Simulation summary

With harmonic transition-state theory on RPBE//rev-vdW-DF2, we obtain for the reaction MoO2* → MoO* + O* on Si-terminated tetragonal MoSi2(112) precovered with 12.1 O per nm² (1.24 nm² cell) (remark: the surface itself rearranges; the layer rearranges into a higher form than its reference, and a lower one may exist; an adsorbed atom has sunk below the surface; the layer has a lower arrangement that the search missed; may include a further rebuilding of the surface; the products may have a lower form, or attract) a log₁₀(k_−1/s⁻¹), reverse step, per site with θ = 1 for each reacting adsorbate, T = 300 °C of 5.3.

Calculations on a pair made of substitutional indium and a silicon interstitial in Si (ground-state configuration in each charge state) with DD-r2SCAN yield a defect relaxation volume for q = 0 of 20.3 Å³, a min. slope of formation energy vs. (001) biaxial tensile strain across orientational variants of the defect, charge 0 of -164 meV/%, a largest (most positive or least negative) strain derivative of the formation energy among defect orientations, (001) biaxial tension, q = 0 of -147 meV/%, a strain sensitivity of the defect formation energy under [110] uniaxial tensile stress, signed minimum over orientations (q = 0) of -102 meV/% and a dE_f/dε for uniaxial stress ∥ [110] (ε > 0 in tension, q = 0, max. over orientations) of -44 meV/%.

With DFT (r2SCAN), we obtain for a pair made of a hydrogen interstitial and a hydrogen interstitial in molybdenite (MoS2) (P6_3/mmc) (2H polytype, at the measured lattice, charge 0, Ci symmetry, local vibrational mode: the highest of 4, mainly a stretch of H-H) a harm. freq. of 4102 cm^-1 and a harmonic vibrational frequency of the doubly deuterated defect (both H → D) of 2902 cm^-1.

Calculations on the gas-phase reaction InMe3(NCMe) → InMe3 + MeCN (NCMe: acetonitrile) with PBE0-D3(BJ) yield an In-N internuclear distance to the outgoing ligand in the undissociated reactant of 2.475 Å, a Σ(Wiberg-Mayer bond orders) to the leaving ligand of 0.30, a relaxed force constant of the bond that breaks of 32 N/m, a net Bader charge on the leaving group in the reactant of 0.04 e and an electronic dissociation energy with fragments kept at their geometries in the reactant of 50 kJ/mol.

With r2SCAN+rVV10, we obtain for the reaction NH3(g) → NH2* + H* (dissociative adsorption; NH2 goes to the Ga atom and H to the N atom) at two top atoms that surface each other across a trough (bare Ga and bare N) on clean GaN(10-10) surface (1.32 nm² simulation cell) a ΔE_ZPE of the intrinsic activation barrier (adsorbed state → TS) of -0.14 eV, a ZPE(TS) − ZPE(separated reactants) of -0.02 eV, a zero-point vibrational energy (ZPVE) correction to the adsorption energy of the reactant before it reacts of 0.12 eV and a change in the product's energy relative to the separated reactants on including ZPE of 0.06 eV.

With r2SCAN+rVV10, we obtain for the band of the antisymmetric C-H stretch of CH3 bonded to N (the higher in wavenumber of 2 such; 4 modes per cell) at the reacting site before the step O-H* + O-Hf(C5H5)(NMe2)2* → (O)2Hf(C5H5)(NMe2)* + HNMe2 (earlier: HfCp(NMe2)3 binds at O-H and loses NMe2 as HNMe2) on amorphous SiO2 with 4.1 OH/nm² (slab model with a cell area of 1.5 nm²) (remark: not checked against measurements; one small patch, and a learned potential made the glass) an infrared intensity I_⊥ (per cell, field perpendicular to the surface plane) of 19 km/mol.

With scalar-relativistic MP2, we obtain for the gallium–technetium neutral-atom pair in isolation (lowest electronic state found, relative to the separated-atom limit) (remark: not checked against measurements) a V(r = 0.3 Å) of 8440.6 eV, a V(r = 0.35 Å) of 5675.9 eV, a V(r = 0.4 Å) of 3927.2 eV, a V(r = 0.45 Å) of 2819.1 eV, a V(r = 0.5 Å) of 2073.8 eV and a V(r = 0.6 Å) of 1086.2 eV.

Calculations on B3-type Al0.67Sc0.33N:Hf with cation-site occupancies of 12.5% Hf and 4.17% compensating vacancies (zero stress, one Al24Sc16Hf6N48 special quasirandom structure (SQS)) with r2SCAN+rVV10 (remark: not checked against measurements) yield an a-axis lattice parameter of 4.620 Å.